BiSbSe3 (P2/m) by M06-SX (remark: doubtful: it includes the strain energy of another functional's geometry) → mixing energy relative to Bi2Se3 and Sb2Se3 in the R-3m structure 0.611 meV/atom